| Formula | System | Theory | Remark | log10 of the probability of reaction per impinging gas molecule at 300 °C, provided the layer does not block it |
|---|---|---|---|---|
| reaction Mo(CH2CHCH2)Cp(CO)2* → Mo(cyclo[CCHCHCHCH])(CH2CHCH2)(CO)2* + H* on Mo(110) precovered with 2.9 CH2CHCH2 per nm² | A = 1.75 nm² | harmonic transition-state theory on RPBE//rev-vdW-DF2 | the layer rearranges into a higher form than its reference, and a lower one may exist; the search may have missed a lower arrangement of the layer; may be too fast, as any rise to the separated fragments isn't counted | -26.1 |
| RuO$_3$* dissociation to RuO$_2$* + O* on N/Ru(0001) with 5.9 N atoms/nm² | A = 1.02 nm² | harmonic transition-state theory on RPBE//rev-vdW-DF2 | any barrier to entering the layer is left out | 0.0 |